* α-quartz SiO$_{2}$(0001) surface at a geminal hydroxyl coverage of 9.7 nm⁻², Cl atom (bonded to Hf; one of 4 alike) of intact adsorbed HfCl4, surface coverage 0.70 nm⁻²: r2SCAN+rVV10 bond distance R(Cl–Hf) 2.35 angstrom, z coordinate relative to the highest non-hydrogen atom of the slab without adsorbate 2.9 angstrom